Calculated properties

Crystal; Symmetry; Case; Method; Remark; Result
CaNiSi3; I4mm, no. 107; -; LDA; -; near-Fermi-level density of states (DOS, window half-width ≈ 0.2 eV) 0.288 states/eV per atom
Cs2MgCrH6; P-3m1; -; SCAN+rVV10; -; E_f -0.29 eV per atom
SnGe4O9; C2, no. 5; neutral native Ge interstitial (Ge_i), 28-atom simulation cell, with respect to the elemental phases; AM05; doubtful: it includes the strain energy of another functional's geometry; defect formation enthalpy ΔH_f 1.34 eV
BaBi2O4; R-3m, no. 166; -; HSE06+D3; -; calculated E_g 3.29 eV